{"formula": "α-cristobalite SiO2(101) with 2.4 OSiMe3 and 2.4 OH per nm²", "case": "surface Si atom (bonded to O and 2 C, and to O of the adsorbate; 1.4 Å below the adsorbate-free surface's top heavy atom) beside reacted EtCOOH (turned into C4H9O2 (with CH3 from the slab, on Si)), coverage 0.61 per nm²", "xc": "HSE06 ΔSCF on r2SCAN+rVV10 geometries", "remark": "its lab check passed, but had no case like this; one of several forms of this termination; other products may be lower", "Si 2p3/2 binding energy (referenced to the vacuum level of the adsorbate-free surface, calibrated to one measured line) [eV]": 106.17, "Si 2p3/2 binding energy shift relative to the substrate peak [eV]": -1.69}
{"formula": "tetragonal-phase (P4mm) PbTiO₃(001) with SrO-terminated SrRuO₃(001) top and bottom contacts shorted together", "case": "9 cation planes thick, ending in TiO2, cubic perovskite SrRuO3 strained to fit the film, abrupt single-domain model, polarity named as it started, planes counted from the interface that the polarization points away from", "xc": "r2SCAN+rVV10", "remark": "not checked against measurements; the film lost most of its polarization as it relaxed", "polar cation–anion off-centring along the film normal in cation layer 7 [Å]": 0.01, "polar cation–anion off-centring along the film normal in cation layer 8 [Å]": 0.00, "polar cation–anion off-centring along the film normal in cation layer 9 [Å]": -0.02}
{"formula": "the reaction Cu(Me-amd)* → Cu(CH3NC(CH3)NCH2)* + H* on Cu(111)", "case": "Me-amd: N,N'-dimethylacetamidinate", "xc": "harmonic transition-state theory on optB88-vdW//rev-vdW-DF2", "remark": "the same calculation in rev-vdW-DF2 missed its lab check on barriers", "decadic logarithm of the forward rate coefficient in s⁻¹ at 200 °C": 3.9, "decadic logarithm of the forward rate coefficient in s⁻¹ at 300 °C": 5.6, "decadic logarithm of the forward rate coefficient in s⁻¹ at 400 °C": 6.8, "common logarithm of the rate constant of the back reaction in s⁻¹ per site, at 300 °C and unit coverages": 10.2, "log10 of the reaction probability per gas-surface collision at 300 °C": 0.0}
{"formula": "single Ir atom on free-standing monolayer 1H-MoS₂ doped with O at both S sites of one column", "case": "at the transition state for passing through", "xc": "r2SCAN+rVV10", "out-of-plane distance from the center plane of the sheet [Å]": 0.32, "Bader charge of Ir [e]": 0.23, "Hirshfeld spin population of Ir, N↑ − N↓ [μ_B]": 0.18, "total magnetic moment [μ_B]": 1, "minimum Ir–O separation [Å]": 2.16, "minimum Ir–S separation [Å]": 2.26}
{"formula": "fluorinated monoclinic HfO₂(1̄11) surface with 18.3 F atoms per nm²", "case": "one impact of a neutral 5 eV F atom, incident along the normal, on a line that passes 1.14 Å from F 1.0 Å above the top and 1.30 Å from Hf 0.5 Å below the top, slab at 0 K, at the moment of the greatest force on the projectile", "xc": "r2SCAN molecular dynamics", "remark": "one trajectory, not a mean", "force on the bombarding species [eV/Å]": 6.8, "distance between the projectile and the nearest F atom [Å]": 1.58, "depth z of the projectile (z = 0 at the topmost host atom, z > 0 below) [Å]": -1.84}
{"formula": "second transition state in the aqueous cleavage of the Si-O bond of Si(OH)3-OH by HF with H3O⁺", "case": "3 further explicit waters, etchant at 1 mol/L, its parts already together, associative path; at this point: Si-O breaks", "xc": "B3LYP-D4/C-PCM", "distance between the central Si and the leaving O [Å]": 2.232, "unsigned wavenumber of the imaginary mode [cm⁻¹]": 149}
{"formula": "biaxially strained (−3.0%) clean Si(001)-(2×1)", "case": "reaction SiH2Cl2(g) → SiH2Cl* + Cl* (dissociative adsorption; the two halves go to the two atoms of one dimer) at whichever two nearby dimer atoms give the lowest path (bare Si and bare Si), 2.22 nm² cell", "xc": "r2SCAN+rVV10", "TS distance between the two Si atoms that become bonded [Å]": 2.80, "R(Cl-Si) in the transition-state geometry, new bond [Å]": 2.31, "transition-state interatomic distance of the Si–Cl bond broken in the reaction [Å]": 2.22, "lower bound on ν_imag at the transition state [cm⁻¹]": 62}
{"formula": "β-Si₃N₄(0001) (6.0 NH₂/nm², 6.0 NH/nm²)", "case": "intact adsorbed hexafluoroacetylacetone (enol), coverage 0.67 per nm²", "xc": "r2SCAN on r2SCAN+rVV10 geometries", "remark": "at best metastable, as a reacted form is lower", "adsorption-induced vacuum level shift ΔE_vac (relative to the surface without adsorbate) [eV]": 1.58}
{"formula": "Pb2ZrTiO6", "sg": "R3m", "case": "Cu on Ti's site", "xc": "HSE06 hybrid DFT", "remark": "this charge state isn't settled", "nearest-neighbour distance dNN of Cu (neighbour: O), charge -3 [Å]": 1.84, "Δr(Cu) from the lattice site, q = -3 [Å]": 0.91}
{"formula": "N on O's site in amorphous InGaZnO4 of low density (4.75 g/cm³)", "case": "at an O site originally bonded to Ga at 1.82 Å, In at 2.06 Å, In at 2.11 Å, Fermi level at the conduction band minimum, against ½N2 and ½O2", "xc": "HSE06 hybrid DFT", "remark": "a learned potential made the glass; not checked against measurements, and a related check on crystals missed; a single hole may be bound too weakly; one site in one model", "formation energy in charge state 0 [eV]": 4.80}
{"formula": "amorphous InGaZnO_x (In/Ga/Zn molar ratio 2/1/1)", "case": "O atom (bonded to 2 In, 1 Ga and 1 Zn; 3.82 Å from the defect) at interstitial H (charge +1; as a hydroxyl; nearest metals Zn at 2.5 Å, In at 2.6 Å, In at 2.7 Å, In at 2.9 Å and In at 3.2 Å)", "xc": "r2SCAN meta-GGA", "remark": "not checked against measurements; a learned potential made the glass; without the cell's charged background, about 0.2 eV higher per unit of positive charge; with the core hole its sign may differ", "O 1s binding energy shift without final-state effects, relative to the O average in the defect-free film [eV]": 0.63, "O 1s binding energy shift in the initial-state approximation, relative to the same atom without the defect [eV]": 0.22}
{"formula": "diamond(111) with each topmost C atom bonded to one H atom", "case": "band of the C-H stretch of CH bonded to three C (one mode per cell) at the reacting site before the step C-H* + HfCl4 → C-HfCl3* + HCl, 0.9 nm² cell", "xc": "rev-vdW-DF2", "mean internuclear distance r of the bonds taking part in the stretch [Å]": 1.115}
{"formula": "CH₂C(O)CHCHCH* → CH₂C(O)CHCCH* + H* on Mo(110)", "xc": "optB88-vdW//rev-vdW-DF2", "remark": "not checked against measurements", "ΔE_rxn (species adsorbed separately) [eV]": -0.42}
{"formula": "amorphous InGaZnO_x (In/Ga/Zn molar ratio 1/3/6)", "case": "84 O atoms, defect-free, quenched sample 1", "xc": "r2SCAN meta-GGA", "remark": "not checked against measurements; a learned potential made the glass", "σ of the initial-state O 1s CLS over atoms [eV]": 0.37, "minimum initial-state O 1s binding energy shift relative to the mean [eV]": -1.21, "highest O 1s binding energy shift from the atoms' average in the initial-state approximation [eV]": 0.93}
{"formula": "TaN(101̄1) surface reaction Ta(NH₂)F* → Ta(NH₂)* + F* (ε phase, N-terminated slab)", "xc": "harmonic transition-state theory on rev-vdW-DF2", "remark": "this method missed its lab check on barriers", "decadic logarithm of the forward rate coefficient in s⁻¹ at 200 °C": 1.2, "decadic logarithm of the forward rate coefficient in s⁻¹ at 300 °C": 3.2, "decadic logarithm of the forward rate coefficient in s⁻¹ at 400 °C": 4.5, "common logarithm of the rate constant of the back reaction in s⁻¹ per site, at 300 °C and unit coverages": 6.7}
{"formula": "amorphous Ga-Zn oxide (Ga:Zn = 1:1)", "case": "Ga atom (neighbours O at 1.83, 1.88 and 1.90 Å; H at 1.61 Å; nearest metal Zn at 2.86 Å; 1.61 Å from the defect) at an O vacancy holding one H (charge 0; as H on metal; the missing O was bonded to 2 Ga and 2 Zn; nearest metals Ga at 1.8 Å, Ga at 1.8 Å, Zn at 2.3 Å, Zn at 2.3 Å and Zn at 3.5 Å)", "xc": "HSE06 on r2SCAN geometries", "remark": "not checked against measurements; a learned potential made the glass; this method's Ga and In couplings were 30 to 70% too small in two measured radicals; the isotropic part lacks core polarization; this form is never the stable one in HSE06", "isotropic hyperfine parameter for ⁶⁹Ga [MHz]": -20.3, "smallest-magnitude principal component of the ⁶⁹Ga HFC tensor [MHz]": -6.4, "intermediate-magnitude principal component of the gallium-69 hyperfine interaction [MHz]": -26.2, "⁶⁹Ga HFC tensor principal value of greatest magnitude [MHz]": -28.2}
{"formula": "bare Ru(0001) versus methylated amorphous SiO2 (a model of SiOCH), with 2.8 Si-CH3 and 1.4 OH per nm²", "case": "initial uptake of (1-ethyl-1,4-cyclohexadiene)(ethylbenzene)ruthenium after the inhibitor butylphosphonic acid (100 Pa; a full layer wherever it stays), precursor at 10 Pa", "xc": "transition-state theory on optB88-vdW//r2SCAN+rVV10 (no better than guessing on published processes)", "remark": "r2SCAN+rVV10 missed its lab check on sticking probabilities; first steps on ideal surfaces, not a film's selectivity; one patch of a glass that a learned potential made; the limits are for a further step that takes 1 s or no time; the slab may have a lower form; this approach missed its lab check on selectivity; uptake on Ru(0001) may be too low; uptake on SiOCH may be too low", "lower limit of log10 r_uptake(Ru(0001)) − log10 r_uptake(SiOCH) at 150 °C": -61.0, "lower limit of log10 r_uptake(Ru(0001)) − log10 r_uptake(SiOCH) at 250 °C": -48.9, "upper limit of log10(R_Ru(0001)/R_SiOCH) for uptake at 150 °C": -57.5, "upper limit of log10(R_Ru(0001)/R_SiOCH) for uptake at 250 °C": -43.5}
{"formula": "Ta substituting for Ti at the head-to-tail 90° (101) domain wall in tetragonal PbTiO₃", "case": "charge +1, defect at (0.5, 0.5, 0.5) of the non-polar parent's cell, one defect per 89 Å² of wall", "xc": "r2SCAN+rVV10", "distance from Ta to its nearest bonded neighbour at the lowest-energy domain-wall site [Å]": 1.88, "Bader atomic charge of Ta in the minimum-energy configuration at the domain wall [e]": 2.98, "shortest tantalum bond in the energetically preferred domain [Å]": 1.84, "Ta Bader charge in the more stable domain [e]": 2.97}
{"formula": "gaseous WHF5", "case": "name: pentafluorohydridotungsten", "xc": "ωB97M-V without VV10//ωB97X-D3(BJ)", "permanent electric dipole moment [D]": 0.73}
{"formula": "zinc-blende indium(III) phosphide", "sg": "F4̄3m, No. 216", "case": "migration of the Sn interstitial, path: the lowest for long-range travel, charge +2", "xc": "HSE06 hybrid DFT", "remark": "a rival form or path lies close; the same calculation in r2SCAN missed its lab check", "volume of migration, defined as +∂Em/∂p [Å^3]": -1.3, "lowest slope of migration energy vs. tensile biaxial strain in the (001) plane among hop orientations [meV/%]": -43, "dE_m/dε for in-plane biaxial strain, (001) plane (ε > 0 in tension, max. over orientations) [meV/%]": 51, "minimum strain derivative of the migration barrier over orientations, uniaxial stress along [110] (tensile strain positive) [meV/%]": -78, "max. dE_m/dε over orientations (uniaxial stress ∥ [110], tensile ε > 0) [meV/%]": 75}
{"formula": "perovskite PbTiO3", "case": "(001) film at -3% biaxial strain, space group P4mm, pseudocubic axes a ≤ b", "xc": "DFT (PBEsol)", "remark": "the same calculation in r2SCAN+rVV10 missed its lab check; functionals give different forms of the perovskite cell; the cell is polar, so this may be a frozen ferroelectric's response; r2SCAN+rVV10 missed a lab check of how strain shifts anatase's soft mode", "polar soft-mode frequency ωSM along a [cm⁻¹]": 92, "soft-mode frequency along the b axis [cm⁻¹]": 92, "frequency of the soft mode polarized along c [cm⁻¹]": 152, "ratio of the soft-mode dielectric strength to the ionic permittivity along a": 0.54, "b-axis soft-mode contribution normalized to the b-axis ionic dielectric constant": 0.54, "soft-mode fraction of the ionic dielectric constant along c": 0.59}
{"formula": "interstitial O at the metastable form of the coincidence interface of tetragonal MoSi2(110) with O-terminated α-quartz SiO2(0001)", "case": "one solute atom per 1.59 nm², matched at 9:7 surface cells, rotated by 19°, SiO2 strained by 4.4% and 4%", "xc": "r2SCAN meta-GGA", "remark": "this method missed its lab check; an idealized interface, with no sites tried inside the SiO2; the partner has distorted; the clean interface may be only metastable; the host has moments that may be an artifact; the conductor would break within itself first; the fracture surfaces are metastable; the bare oxygen-rich face may have a lower form", "Rice-Wang ΔW_sep per solute, solute retained on the cleaved MoSi₂ surface (< 0 embrittling) [eV]": 0.94, "change in Griffith work of interfacial separation due to the solute, per unit area, solute on the MoSi₂ free surface after cleavage [J m⁻²]": 0.09}
{"formula": "gas-phase reaction [GaH2I]2 → 2 GaH2I", "xc": "a collision-limit estimate on PBE0-D3(BJ)", "remark": "not checked against measurements", "log10 of an upper bound on the high-pressure rate constant in s⁻¹ at 200 °C": 6.9, "log10 of an upper bound on the high-pressure rate constant in s⁻¹ at 300 °C": 8.8, "log10 of an upper bound on the high-pressure rate constant in s⁻¹ at 400 °C": 10.2}
{"formula": "ScI(OH)⁻ + I dissociation channel of electron attachment to an isolated ScI₂(OH) molecule", "xc": "r2SCAN-D4//ωB97X-D3(BJ)", "remark": "not checked against measurements", "thermochemical threshold at 0 K [eV]": 2.83}
{"formula": "ZrF₂(NH₂)⁻ + F dissociation channel of electron attachment to an isolated ZrF₃(NH₂) molecule", "xc": "ωB97M-V//ωB97X-D3(BJ)", "remark": "not checked against measurements", "thermochemical threshold at 0 K [eV]": 6.07}
{"formula": "gas-phase dissociative ionization e⁻ + GeH(OMe) → Ge(OMe) + H⁺ + 2 e⁻", "xc": "r2SCAN-D4//ωB97X-D3(BJ)", "remark": "not checked against measurements", "thermochemical threshold at 0 K [eV]": 16.44}
{"formula": "NiSi₂ (nickel disilicide)", "sg": "Fm3̄m, No. 225", "case": "freestanding 1.66-nm-diameter nanowire oriented along the [110] direction, 63 atoms per repeat, as Ni21Si42", "xc": "RPBE on rescaled r2SCAN geometries", "remark": "not checked against measurements", "energy per atom relative to the bulk crystal at 0 K [eV per atom]": 0.234, "(E − E_bulk)/A at 0 K (A the nominal surface area) [J m⁻²]": 1.15}
{"formula": "perovskite-structured KTaO₃", "case": "(001) film at +2% biaxial strain, space group Amm2, pseudocubic axes a ≤ b, single domain at 0 K and fixed strain", "xc": "DFT (PBEsol)", "remark": "the same calculation in r2SCAN+rVV10 missed its lab check; the cell is polar, so this may be a frozen ferroelectric's response; the soft mode is very sensitive to the pseudopotentials", "minimum principal static relative permittivity": 32.2, "intermediate principal static dielectric constant": 45.0, "static dielectric constant κ along the highest-permittivity principal axis": 52.2}
{"formula": "gas-phase reaction GeH3(OMe) → GeH3 + OMe", "xc": "a collision-limit estimate on PBE0-D3(BJ)", "remark": "not checked against measurements", "log10 of an upper bound on the high-pressure rate constant in s⁻¹ at 200 °C": -19.5, "log10 of an upper bound on the high-pressure rate constant in s⁻¹ at 300 °C": -13.0, "log10 of an upper bound on the high-pressure rate constant in s⁻¹ at 400 °C": -8.4}
{"formula": "Al on the Zr sublattice paired with a missing O atom at the 180° ferroelectric domain wall on (100) in polar orthorhombic (Pca2₁) ZrO₂", "case": "with the tetragonal pattern reversed and the polar layers in register, charge +1, defect at (0, 0, 0) and (-0.25, -0.25, 0.25) of the non-polar parent's cell, 3-fold O site, one defect per 51 Å² of wall, wall moving with oxygen crossing the cation plane", "xc": "PBEsol on r2SCAN+rVV10 geometries", "remark": "not checked against measurements; the wall slides freely from some places; uncorrected for its images' field, which can attract the wall", "overall activation energy for the domain wall to cross the defect, easier direction [eV]": 0.822, "highest overall energy barrier for domain-wall motion past the defect in the harder direction [eV]": 0.958}
{"formula": "wurtzite-structure GaN with 58.3% of its cation sites occupied by Sc", "case": "stress-free, one quasi-random Sc28Ga20N48 cell", "xc": "DFT-LDA", "remark": "not checked against measurements", "kt2 (electromechanical coupling) [%]": 44.0}
{"formula": "the reaction TiBr4* → TiBr3* + Br* on Si-terminated C54-TiSi2(111)", "xc": "r2SCAN+rVV10//rev-vdW-DF2", "remark": "the same calculation in rev-vdW-DF2 missed its lab check", "intrinsic activation energy of the surface step, from the adsorbed reactant [eV]": 0.26, "apparent activation barrier, referenced to the gas-phase reactant [eV]": -0.71}